DFT results

| Compound | System | Method | Remark | Lower limit of log10 of the uptake rate on TiN(100) over that on Si3N4 at 150 °C | Lower limit of log10 of the uptake rate on TiN(100) over that on Si3N4 at 250 °C | Lower limit of log10 of the uptake rate on TiN(100) over that on Si3N4 at 350 °C | Upper bound on log10(r_TiN(100)/r_Si3N4) at 150 °C | Upper bound on log10(r_TiN(100)/r_Si3N4) at 250 °C | Upper bound on log10(r_TiN(100)/r_Si3N4) at 350 °C |
|---|---|---|---|---|---|---|---|---|---|
| clean TiN(100) versus NH2/NH-terminated amorphous Si3N4 (4.3 and 4.3 nm⁻², respectively) | initial uptake of (benzene)(1,3-cyclohexadiene)ruthenium with no inhibitor, 10 Pa precursor partial pressure | transition-state theory on optB88-vdW//r²SCAN+rVV10 (no better than guessing on published processes) | r2SCAN+rVV10 missed its lab check on sticking probabilities; first steps on ideal surfaces, not a film's selectivity; one patch of a glass that a learned potential made; the limits are for a further step that takes 1 s or no time; the slab has a lower form; this approach missed its lab check on selectivity; uptake on Si3N4 may be too low; uptake on TiN(100) may be too high | 11.7 | 10.4 | 9.5 | 17.1 | 17.5 | 16.9 |